1. SnSiGe$_2$ (Amm2, orthorhombic), neutral V$_{\mathrm{Sn}}$ defect (next to 4 Ge), 32-atom cell, from the pure elements: DFT-r2SCAN (remark: doubtful: the cell, or its vacuum, may be too small for this result) E$_f$ 2.5 eV
2. CaSnN2 (R-3m), neutral Ca antisite on the Sn site (CaSn), 28 atoms per supercell, pure elements as reference: DFT-HSE06 (remark: doubtful: it includes the strain energy of another functional's geometry) E$_f$ 2.0 eV
3. Zn$_2$Cd$_4$MgTe$_7$ (Imm2, orthorhombic), neutral Mg$_{\mathrm{Zn}}$ defect (site 1 of 2), 28-atom cell, from the pure elements: WC (remark: doubtful: it includes the strain energy of another functional's geometry) E$_f$ -1.1 eV
4. Hg$_5$CdS$_6$ (P1, triclinic), neutral Hg$_{\mathrm{S}}$ defect (next to 2 Hg), 24-atom cell, from the pure elements: r2SCAN+D3(BJ) E$_f$ 2.0 eV
5. Ni$_5$Cr$_3$ (Cmmm, orthorhombic), neutral V$_{\mathrm{Cr}}$ defect (next to 4 Cr and 8 Ni), 32-atom cell, Ni-rich: PET-OMat-S (machine-learned potential) E$_f$ 1.6 eV
6. RuCeSiH (P4/nmm, tetragonal), neutral V$_{\mathrm{Ce}}$ defect, 32-atom cell, from the pure elements: N12 (remark: doubtful: it includes the strain energy of another functional's geometry) E$_f$ 5.1 eV
7. PtSn$_2$TiSe$_8$ (P2/m, monoclinic), neutral V$_{\mathrm{Se}}$ defect (next to 1 Sn and 2 Ti), 24-atom cell, from the pure elements: rev-vdW-DF2 (remark: doubtful: it includes the strain energy of another functional's geometry) E$_f$ 1.3 eV
8. Ru$_3$Ta$_2$Si$_2$ (R3m, rhombohedral), neutral Si$_{\mathrm{Ru}}$ defect (site 1 of 3), 28-atom cell, from the pure elements: TPSS (remark: doubtful: it includes the strain energy of another functional's geometry) E$_f$ 3.4 eV
9. Rh$_2$ZrHf$_3$ (P4/mmm, tetragonal), neutral Zr$_{\mathrm{Hf}}$ defect (13-fold site), 24-atom cell, from the pure elements: PET-OMat-S (machine-learned potential) E$_f$ 0.1 eV
10. GaRh$_2$LaGe (I4mm, tetragonal), neutral V$_{\mathrm{La}}$ defect, 25-atom cell, from the pure elements: DFT-PBEsol E$_f$ 4.2 eV
11. BiZr$_2$Sc$_2$As (I4mm, tetragonal), neutral Zr$_{\mathrm{Bi}}$ defect, 30-atom cell, from the pure elements: r2SCAN+SOC (remark: doubtful: it includes the strain energy of another functional's geometry) E$_f$ 3.3 eV
12. La$_2$CaSe$_4$ (P2/m, monoclinic), neutral Ca$_{\mathrm{La}}$ defect (site 1 of 2), 28-atom cell, from the pure elements: r2SCAN+D3(BJ)-ATM (remark: doubtful: it includes the strain energy of another functional's geometry) E$_f$ 2.1 eV